{"compound": "BeMnO2", "space_group": "Pna21", "method": "HSE06", "formation energy [eV/atom]": -2.34}
{"compound": "Ta₃SiBi₂", "space_group": "Cm, no. 8", "method": "r²SCAN+rVV10", "density [g/cc]": 11.91, "E_hull (compound itself excluded from the hull) [meV per atom]": 94, "cohesive energy (E_coh) [eV/atom]": 6.05, "Fermi-level density of states [per eV per atom]": 0.48}